Simulation summary

DFT-LDA predicts that Mn2NiAgAl4 (Pmmm) has a magnetic moment of 0.5 μB per atom.

PBE+D3(BJ) gives In2SSe2 (P-3m1, No. 164) (biaxial ε_∥ = -2%, (0001) plane) a cell volume per atom of 24 Å3/atom.

B3LYP predicts that Na2SiBrI5 (I4mm, No. 107) has a calculated lowest direct band-gap energy E_dir of 1.381 eV.

DFT (r2SCAN) gives Ga3P2As (I-4m2, No. 119) a calculated lowest direct band-gap energy E_dir of 1.754 eV.